First-principles data

r²SCAN gives tin replacing vanadium in TiVMo2N4 (space group P3m1) (sublattice concentration 1/4) a substitutional energy of 5.68 eV.